baddeleyite-type hafnium(IV) oxide, Ir_{Hf} center, charge +2, spin 3/2, about C1 symmetry, nucleus: Hf with 7 O at 2.02 to 2.40 Å, 3.39 Å from the atom with the most spin
functional: r²SCAN on HSE06 geometries
remark: the ground state is unsure
spin-up minus spin-down electron count in the atom's Voronoi cell: 0.004 electrons

diamond cubic elemental silicon [Fd-3m], (Se_{Si} + F_{i}) complex, charge 0, spin 1/2, about Cs symmetry, nucleus: Se with 3 Si at 2.41 to 2.42 Å and 1 F at 2.50 Å, part of the defect, 2.42 Å from the atom with the most spin
functional: r²SCAN on HSE06 geometries
remark: probably depends on the cell's size; sensitive to the k-mesh
spin-up minus spin-down electron count in the atom's Voronoi cell: 0.032 electrons

wurtzite gallium mononitride, (Ca_{Ga} + Sc_{Ga}) complex, charge +1, spin 1, about Cs symmetry, nucleus: Sc with 4 N at 2.02 to 2.08 Å, part of the defect, 4.84 Å from the atom with the most spin
functional: DD-PBE0 on HSE06 geometries
spin-up minus spin-down electron count in the atom's Voronoi cell: 0.001 electrons

4H-carborundum, Ru_{Si} center, 4H polytype, charge -1, spin 1/2, on the hexagonal site of Si, about Cs symmetry, nucleus: Ru with 4 C at 2.00 to 2.07 Å, part of the defect and with the most spin
functional: DD-PBE0 on HSE06 geometries
spin-up minus spin-down electron count in the atom's Voronoi cell: 0.422 electrons

HfZrO4 [Pc], Au on Hf's site, polar orthorhombic phase, Hf and Zr in alternate (001) planes, charge -2, spin 1/2, about C1 symmetry, nucleus: Zr with 7 O at 2.05 to 2.23 Å, 3.44 Å from the atom with the most spin
functional: PBEsol on HSE06 geometries
spin-up minus spin-down electron count in the atom's Voronoi cell: 0.001 electrons

monoclinic zirconium(IV) oxide, Pt_{Zr} center, charge -1, spin 1/2, about C1 symmetry, nucleus: Pt with 6 O at 1.98 to 2.29 Å, part of the defect and with the most spin
functional: r²SCAN on HSE06 geometries
remark: this charge is never the stable one
spin-up minus spin-down electron count in the atom's Voronoi cell: 0.639 electrons

wurtzite AlN [P63mc], Hf on Al's site next to a vacancy of N, charge +1, spin 1/2, about Cs symmetry, nucleus: Hf with 4 N at 2.04 to 2.88 Å, part of the defect and with the most spin
functional: PBEsol on HSE06 geometries
spin-up minus spin-down electron count in the atom's Voronoi cell: 0.330 electrons

zinc blende gallium monophosphide [F-43m], (S_{P} + S_{P}) complex, charge +1, spin 1/2, about C2v symmetry, nucleus: P with 4 Ga at 2.35 to 2.39 Å, 2.39 Å from the atom with the most spin, mean of 2 alike
functional: r²SCAN on HSE06 geometries
remark: this charge is never the stable one
spin-up minus spin-down electron count in the atom's Voronoi cell: 0.065 electrons

rutile titanium(IV) oxide, Ir_{Ti} center, charge +1, spin 1, about D2h symmetry, nucleus: Ir with 6 O at 1.91 to 1.97 Å, part of the defect and with the most spin
functional: DD-PBE0 on HSE06 geometries
spin-up minus spin-down electron count in the atom's Voronoi cell: 1.104 electrons

beta-gallium sesquioxide [C2/m], (Hf_{Ga} + Li_{Ga}) complex, charge +1, spin 1, on the Ga site with 4 O at a mean 1.84 Å and the Ga site with 6 O at a mean 2.00 Å, about C1 symmetry, nucleus: Ga with 4 O at 1.82 to 1.89 Å, 3.55 Å from the atom with the most spin
functional: HSE06
spin-up minus spin-down electron count in the atom's Voronoi cell: -0.006 electrons
net s-electron spin within the atom's projector augmented-wave sphere: -0.005 electrons
p-orbital spin population in the atom's PAW sphere: -0.010 electrons
N_d↑ − N_d↓ in the atom's PAW sphere: 0.005 electrons

rutile tin(IV) oxide [P4_2/mnm], Ru_{Sn} center, charge 0, spin 1, about D2h symmetry, nucleus: Sn with 6 O at 2.05 to 2.10 Å, 3.7 Å from the atom with the most spin, mean of 4 alike
functional: HSE06
spin-up minus spin-down electron count in the atom's Voronoi cell: 0.003 electrons
net s-electron spin within the atom's projector augmented-wave sphere: 0.001 electrons
p-orbital spin population in the atom's PAW sphere: 0.001 electrons
N_d↑ − N_d↓ in the atom's PAW sphere: 0.002 electrons

hexagonal lanthanum sesquioxide, vanadium at the La position, charge 0, spin 1, about C3v symmetry, nucleus: La with 7 O at 2.36 to 2.75 Å, 3.93 Å from the atom with the most spin, mean of 6 alike
functional: HSE06
spin-up minus spin-down electron count in the atom's Voronoi cell: 0.001 electrons
N_d↑ − N_d↓ in the atom's PAW sphere: 0.001 electrons